## Im3̄m Ta(110) on top of Fm3̄m DyH₂(111)
r2SCAN+rVV10 results
W_sep: 2.47 J/m²
shortest nearest-neighbour distance across the interface: 1.98 angstrom
work function difference (Ta minus DyH₂): 2.03 eV

## R3̄m RbLuS₂(101̄4) on top of P2₁/c As₂Se₃(010)
r2SCAN+rVV10 results
W_sep: 0.38 J/m²
shortest nearest-neighbour distance across the interface: 3.23 angstrom
interfacial dipole shift: -0.54 eV

## Fd3̄m ScNi₂(100) on top of P2₁/m NbSe₃(001)
r2SCAN+rVV10 results
W_sep: 2.55 J/m²
shortest nearest-neighbour distance across the interface: 2.30 angstrom
work function difference (ScNi₂ minus NbSe₃): -1.47 eV

## P6₃/mmc Ti₂AlC(0001) on top of P3̄m1 Ge₂As₂Te₅(0001)
r2SCAN+rVV10 results
remark: this method failed a lab check: work of separation
W_sep: 2.40 J/m²

## tetragonal zirconia-structured ZrO₂(101)/Zn(0001) interface
r2SCAN+rVV10 results
remark: this method failed a lab check: a work of adhesion's change between two substrates
W_sep: 0.60 J/m²
W_ad (capped at 2γ_metal): 0.60 J/m²
contact angle: 88 °

## I4₁/amd CaCrO₄(110) on top of P3̄m1 La₂O₃(0001)
r2SCAN+rVV10 results
W_sep: 0.58 J/m²
shortest nearest-neighbour distance across the interface: 2.22 angstrom
interfacial dipole shift: 0.64 eV

## Sc-terminated ScB₂(0001)/Mo(110) interface
r2SCAN+rVV10 results
W_sep: 3.86 J/m²
W_ad (capped at 2γ_metal): 3.86 J/m²
contact angle: 82 °
equilibrium interfacial distance d_0: 2.53 angstrom

## AlF₃(101̄0)/Bi(0001) interface
r2SCAN+rVV10 results
remark: this method failed a lab check: a work of adhesion's change between two substrates
W_sep: 0.15 J/m²
W_ad (capped at 2γ_metal): 0.15 J/m²
contact angle: 120 °